formula; space group; case; method; result
Ag3Mn3VSe8; R-3m; neutral Se vacancy (6-fold site), 30-atom cell, from the pure elements; PET-OMat-S (machine-learned potential); E_form 1.35 eV
Bi1 Mn1 O6 Sr2; C2/m; -; DFT-r2SCAN; "electronic DOS in a window of about ±0.4 eV centered on the Fermi energy 0.141 states/eV per atom; spin polarization near the Fermi level -6.18 %; maximum site-projected spin moment 3.008 Bohr magnetons"